Calculated properties

CCSD(T)//ωB97X-D3(BJ) run on gas-phase dissociative ionization e⁻ + TiH(vinyl)3 → Ti(vinyl)3 + H⁺ + 2 e⁻ (remark: not checked against measurements; some of this molecule's thresholds have a large triples correction) finished: reaction threshold energy from thermochemistry at 0 K = 16.20 eV